Simulation summary

[DFT-PBEsol] rhombohedral CoLa₆PtRh₂ (No. 146): DOS within ~0.4 eV of EF = 0.729 states/eV per atom
[DFT-HSE06] cubic Cr₂GaSe₄ (No. 227): DOS within ~0.4 eV of EF = 0.231 states/eV per atom, near-EF spin polarization = 76.78 %, largest atomic spin magnetic moment = 3.427 Bohr magnetons
[vdW-DF3-opt1] trigonal In₃O₂Sr₉ (No. 164), neutral missing In atom (v_In) (site 1 of 2), 28 atoms/cell: DOS within ~0.4 eV of EF = 0.739 states/eV per atom
[DFT-HSE06] orthorhombic AlCa₄Cu₃ (No. 25), Ag dopant on a Cu site (Ag_Cu) (site 1 of 3), substitution level 1/12: DOS within ~0.4 eV of EF = 0.543 states/eV per atom
[DFT-PBEsol] tetragonal Ba₂Ge₃InZn₄ (No. 115), neutral missing Zn atom (v_Zn) (site 1 of 3), 30 atoms/cell: DOS within ~0.4 eV of EF = 0.338 states/eV per atom
[DFT-PBEsol] monoclinic FeGe₄La₂Rh (No. 6): DOS within ~0.4 eV of EF = 0.538 states/eV per atom
[vdW-DF-cx] Hf4InN (P2/m), Sn substituting for Hf (site 3 of 5), 12.5% Sn (remark: doubtful: the average over energy may be far from the value at the Fermi level itself, and can even change the other way): DOS within ~0.4 eV of EF = 0.558 states/eV per atom
[DFT-PBEsol] hexagonal Ge₂Ni₃Sr (No. 194): DOS within ~0.4 eV of EF = 0.566 states/eV per atom